crystal	case	method	remark	result
CH3CCH2N(CH3)CH3 adsorbed on Ni/Si-terminated NiSi(111)	-	rev-vdW-DF2	this method missed its lab check	energy of formation from CH<sub>4</sub>(g), NH<sub>3</sub>(g) and H<sub>2</sub>(g) 2.96 eV
MoO(OH)* on tetragonal MoSi<sub>2</sub>(110) (Mo/Si termination)	-	RPBE//rev-vdW-DF2	the same calculation in rev-vdW-DF2 missed its lab check	formation energy relative to Mo(s), H<sub>2</sub>O(g) and H<sub>2</sub>(g) -0.68 eV
SiH2Br adsorbed on Si-terminated Mo3Si(110)	-	rev-vdW-DF2	this method missed its lab check	energy of formation from SiH<sub>4</sub>(g), HBr(g) and H<sub>2</sub>(g) -2.06 eV
nitrogen substituting for oxygen in amorphous InGaZnO<sub>4</sub>	at an O site originally bonded to Zn at 1.91 Å, In at 2.09 Å, In at 2.18 Å, In at 2.27 Å, Fermi level at the conduction band minimum, against ½N2 and ½O2	HISS	a learned potential made the glass; not checked against measurements, and a related check on crystals missed; one site in one model	formation energy of the defect in the +1 charge state 7.32 eV; formation energy of the defect in the -1 charge state 3.42 eV
interstitial O in amorphous Ga-Zn oxide (Ga:Zn = 1:5)	at a site where it rests at charge 0 as a peroxide ion, with O bonded to Zn at 2.01 Å, Zn at 2.05 Å, Zn at 2.08 Å, and O bonded to Zn at 2.00 Å, Zn at 2.14 Å, Fermi level at the conduction band minimum, against ½O2	HSE06 (relaxed in HSE06)	a learned potential made the glass; not checked against measurements, and a related check on crystals missed; one site in one model; includes a lasting rearrangement of the glass	formation energy of the defect in the -2 charge state -1.58 eV
Ru(cyclo[CCHCHCHCHCH])(chd) adsorbed on Ru(0001)	chd: 1,3-cyclohexadiene	r2SCAN+rVV10//rev-vdW-DF2	the same calculation in rev-vdW-DF2 missed its lab check	formation energy relative to Ru(s), CH<sub>4</sub>(g) and H<sub>2</sub>(g) 11.42 eV
hydrogen interstitial defect in amorphous In-Ga-Zn oxide of metal composition In:Ga:Zn = 3:2:1	mean over 8 sites with 2 In + 1 Ga around the hydroxyl's O, Fermi level at the conduction band minimum, against ½H2	HSE06	a learned potential made the glass; not checked against measurements	formation energy of the defect in the +1 charge state -0.79 eV
CH3CHCHC adsorbed on Ir(111)	-	rev-vdW-DF2	this method missed its lab check	formation energy referenced to gas-phase CH<sub>4</sub> and H<sub>2</sub> 2.77 eV
an interstitial O2 molecule in amorphous In-Ga-Zn oxide (In:Ga:Zn = 1:1:2)	at a site beside a void where it rests at charge 0 as a triplet O2 molecule, with O bonded to no metal, and O bonded to no metal, Fermi level at the conduction band minimum, against O2 gas	DD-PBE0	a learned potential made the glass; not checked against measurements, and a related check on crystals missed; without dispersion; one site in one model; includes a lasting rearrangement of the glass	formation energy of the defect in the -2 charge state -1.63 eV
SiCl2CH3 adsorbed on Si-terminated C49-TiSi2(021) (axes a < c < b)	-	rev-vdW-DF2	this method missed its lab check	formation energy (gas-phase reference states: CH<sub>4</sub>, SiH<sub>4</sub>, HCl, H<sub>2</sub>) -2.33 eV
an interstitial O2 molecule in amorphous In-Ga-Zn oxide (In:Ga:Zn = 3:1:2)	at a site beside a void where it rests at charge 0 as a triplet O2 molecule, with O bonded to no metal, and O bonded to no metal, Fermi level at the conduction band minimum, against O2 gas	r2SCAN	a learned potential made the glass; not checked against measurements, and a related check on crystals missed; without dispersion; one site in one model; includes a lasting rearrangement of the glass	formation energy of the defect in the -1 charge state 0.20 eV
Ta(NH<sub>3</sub>)I<sub>4</sub>/ε-TaN(10-11) (N-terminated surface)	-	rev-vdW-DF2	this method missed its lab check; some starts fell apart, so it may be short-lived	formation energy relative to Ta(s), HI(g), NH<sub>3</sub>(g) and H<sub>2</sub>(g) -8.66 eV
oxygen interstitial defect in amorphous In-Ga-Zn oxide of metal composition In:Ga:Zn = 10:1:1	at a site where it rests at charge 0 as a peroxide ion, with O bonded to In at 2.09 Å, In at 2.24 Å, and O bonded to Zn at 2.06 Å, In at 2.14 Å, Fermi level at the conduction band minimum, against ½O2	HSE06 (relaxed in HSE06)	a learned potential made the glass; not checked against measurements, and a related check on crystals missed; one site in one model; a lower form of another sort isn't counted	formation energy of the defect in the -1 charge state 0.48 eV
interstitial O in non-crystalline In-Zn oxide of metal ratio In:Zn = 1:2	at a site where it rests at charge 0 as a peroxide ion, with O bonded to In at 2.18 Å, In at 2.23 Å, In at 2.32 Å, and O bonded to Zn at 2.02 Å, Zn at 2.05 Å, Zn at 2.27 Å, Fermi level at the conduction band minimum, against ½O2	HSE06	a learned potential made the glass; not checked against measurements, and a related check on crystals missed; one site in one model; includes a lasting rearrangement of the glass	formation energy of the defect in the 0 charge state 0.73 eV
V_O near the Al<sub>2</sub>O<sub>3</sub>/GaN(0001) interface	4.8 Å into the amorphous Al2O3 from interface 1, the Ga face, (0001), of GaN against Al2O3, at a site bonded to 3 Al, Fermi level at the VBM of GaN, against O2 molecules	r2SCAN	one site in one model; not converged with the cell's size; not checked against measurements	formation energy, charge state +1 5.23 eV
CH3C(CH)OH adsorbed on Si-terminated MnP-type RhSi(011) (axes b < a < c)	-	RPBE//rev-vdW-DF2	the same calculation in rev-vdW-DF2 missed its lab check	energy of formation from CH<sub>4</sub>(g), H<sub>2</sub>O(g) and H<sub>2</sub>(g) 3.48 eV
CN adsorbed on Si-terminated t-WSi<sub>2</sub>(112)	-	optB88-vdW//rev-vdW-DF2	the same calculation in rev-vdW-DF2 missed its lab check	energy of formation from CH<sub>4</sub>(g), NH<sub>3</sub>(g) and H<sub>2</sub>(g) 2.11 eV
CHCHCHCHCH adsorbed on the Si-terminated NbSi<sub>2</sub>(10-12) surface	-	optB88-vdW//rev-vdW-DF2	the same calculation in rev-vdW-DF2 missed its lab check	formation energy referenced to gas-phase CH<sub>4</sub> and H<sub>2</sub> 4.82 eV
Al(C2H5)3F adsorbed on Al/Ir-terminated IrAl(110)	-	optB88-vdW//rev-vdW-DF2	the same calculation in rev-vdW-DF2 missed its lab check; a bond is so stretched that an adsorbate may be little more than its pieces	formation energy relative to Al(s), CH<sub>4</sub>(g), HF(g) and H<sub>2</sub>(g) 0.86 eV
hydrogen-occupied oxygen vacancy (one H) in a-In-Ga-Zn-O, metal atomic ratio In:Ga:Zn = 1:1:4	mean over 3 sites with 1 In + 3 Zn around the site, Fermi level at the conduction band minimum, against ½O2 and ½H2	HSE06	a learned potential made the glass; not checked against measurements	formation energy of the defect in the +1 charge state 3.06 eV
SiClN(CH3)2 adsorbed on Si-terminated ZrSi2(021) (axes c < a < b)	-	rev-vdW-DF2	this method missed its lab check	ΔE<sub>f</sub> (references: CH<sub>4</sub>(g), NH<sub>3</sub>(g), SiH<sub>4</sub>(g), HCl(g), H<sub>2</sub>(g)) -0.45 eV
chlorine interstitial defect in amorphous In-Ga-Zn oxide of metal composition In:Ga:Zn = 1:4:1	at a site where it rests at charge -1 as a chloride ion, with Cl bonded to Ga at 2.40 Å, In at 2.63 Å, In at 2.91 Å, Fermi level at the conduction band minimum, against ½Cl2	DD-PBE0	a learned potential made the glass; not checked against measurements; one site in one model	formation energy of the defect in the -1 charge state -1.39 eV
SiC adsorbed on θ-CuAl<sub>2</sub>(001) with Al termination	-	r2SCAN+rVV10//rev-vdW-DF2	the same calculation in rev-vdW-DF2 missed its lab check	energy of formation from CH<sub>4</sub>(g), SiH<sub>4</sub>(g) and H<sub>2</sub>(g) 2.23 eV
Al adatom on Mo(321) precovered with 5.4 Al atoms per nm²	1.11 nm² cell	optB88-vdW//rev-vdW-DF2	the same calculation in rev-vdW-DF2 missed its lab check on clean surfaces	formation energy referenced to solid Al -0.65 eV; coverage-induced change in adsorption energy from the clean surface (positive if weaker) 0.64 eV